Simulation summary

AlPt deposited on a-HfO2 by r2SCAN with HSE06 band edges (remark: a learned potential made the glass; doubtful) → φBp 3.75 eV
GaTi on amorphous Al2O3 by r2SCAN with HSE06 band edges (remark: a learned potential made the glass; doubtful) → φBp 4.32 eV
a-BYO3 on top of GaN by r2SCAN with hybrid band edges (remark: a learned potential made the glass) → valence band discontinuity ΔEv (positive if higher in the semiconductor) 1.34 eV
a-Ta2Ti2O9 on top of GaN by r2SCAN with hybrid band edges (remark: a learned potential made the glass) → valence band discontinuity ΔEv (positive if higher in the semiconductor) 1.06 eV
monolayer Bi2Te3 on W(111) by r2SCAN+rVV10 with HSE06 band edges (remark: the sheet didn't stay whole; this method failed a lab check: a barrier's change between two contacts, against spectra) → φBp 1.39 eV
Ca deposited on a-ZrO2 by r2SCAN with HSE06 band edges (remark: a learned potential made the glass; doubtful) → φBp 4.36 eV
Rh deposited on a-HfO2 by r2SCAN with HSE06 band edges (remark: a learned potential made the glass; doubtful) → φBp 3.19 eV
Ag3Ti deposited on a-ZrO2 by r2SCAN with HSE06 band edges (remark: a learned potential made the glass; doubtful) → φBp 4.01 eV
Al3Tl deposited on a-SiO2 by r2SCAN with HSE06 band edges (remark: a learned potential made the glass; doubtful) → φBp 5.40 eV
BiTa deposited on a-HfSiO4 by r2SCAN with HSE06 band edges (remark: a learned potential made the glass; doubtful) → φBp 4.42 eV
Ba3Co deposited on a-SiO2 by r2SCAN with HSE06 band edges (remark: a learned potential made the glass; doubtful) → φBp 6.30 eV
Bi(0001)/single-layer BiOCl junction by r2SCAN+rVV10 with HSE06 band edges (remark: this method failed a lab check: a barrier's change between two contacts, against spectra) → φBp 3.70 eV